crystal, case, method, lowest optical phonon frequency at Γ (imaginary shown as negative) [cm-1]
cubic LaH₂, -1% biaxial strain parallel to (001), PET-MAD-S 1.6 (machine-learned potential), 809.5